Simulation summary

Hg3 S1 Se1 Te2 Zn1 (Amm2) by r2SCAN+D3(BJ)-ATM => E_mix (ref. Hg3ZnSe2Te2 and Hg3ZnS2Te2, both Amm2) -3.270 meV/atom